Calculated properties

Calculations on a free pair of neutral lithium and thallium atoms (lowest electronic state found, classical scattering by the repulsive part of the potential, by centre-of-mass energy) with scalar-relativistic MP2 (remark: not checked against measurements) yield a cross section for momentum transfer at an energy of 100 eV of 2.43 Å², a cross section for momentum transfer at an energy of 300 eV of 1.28 Å² and a cross section for momentum transfer at an energy of 1000 eV of 0.565 Å².